Calculated properties

## AlInCu₂O₄ [P3̄m1, #164]
HSE06+D4 results
computed band gap: 1.96 eV

## SnSi [Cmc2₁, #36]
DFT (PBEsol) results
density: 4.528 g/cm³
mean distance to the nearest neighbour: 2.592 Å
mean distance from Si to its 4 nearest neighbours: 2.595 Å
mean distance from Sn to its 4 nearest neighbours: 2.595 Å

## NiCoV₂Si₂ [P4̄m2, #115], Cr on the vanadium site, 1 out of 8
PET-OMat-S (machine-learned potential) results
substitution energy: 0.95 eV

## AlInN₂ [P3m1, #156], (112̄0)-oriented surface, slab thickness = 4.9 Å
DFT (LDA) results
ionization potential: 5.39 eV

## rutile-type silicon(IV) oxide, (0 0 1)-oriented surface, slab thickness = 16.2 Å
HSE06@PBE results
electron affinity: 3.73 eV
experiment: SiO2 (phase not stated): electron affinity 0.9 eV

## V₂CaAs₂ [P3̄m1, #164], (112̄0)-oriented surface, slab thickness = 7.9 Å
DFT (PBEsol) results
work function: 3.79 eV

## Y₂LiNaSe₄ [C2/m, #12], (0 1 0)-oriented surface, slab thickness = 4.1 Å
MACE-MPA-0 (machine-learned potential) results
surface energy: 0.56 J/m²

## SiGe4C3 [P-43m]
PET-OMat-S (machine-learned potential) results
formation energy: 0.54 eV per atom